Q: What does r2SCAN+rVV10 give for calcium magnesium telluride (Ca3MgTe4) (Cmmm, No. 65)?
A: The electric field gradient Vzz at Mg is -0.106 ×10²¹ V/m², the Mg quadrupolar asymmetry parameter ηQ is 0.58, the abs(CQ) for Mg is 0.509 MHz and the highest Mg NQR frequency is 0.144 MHz.

Q: What does r2SCAN meta-GGA give for intermetallic YGaAl (C2/m, No. 12)?
A: The shortest Ga–Al bond length is 2.57 Å and the shortest Y–Ga bond length is 3.05 Å.

Task: estimate the r2SCAN+rVV10 result for Au2SiTe3 (Imm2, No. 44).
Answer: calculated band gap 0.00 eV

Q: What does r2SCAN meta-GGA give for intermetallic Ta5GaSn2 (I4/mcm, No. 140)?
A: The L* value is 76, the a* coordinate in CIELAB color space is 2, the colour coordinate b* is 2 and the CIELAB chroma C* is 3.